DFT results

Q: What does DFT (LDA) give for polar orthorhombic (Pca21) HfO2 with Lu on 6.25% of the cation sites and Nb on 6.25% of the cation sites (stress-free, one quasi-random Hf28Lu2Nb2O64 cell) (remark: not checked against measurements)?
A: The isotropic aggregate bulk modulus, (K_V + K_R)/2 is 233 GPa and the shear modulus (Voigt–Reuss–Hill average) is 117 GPa.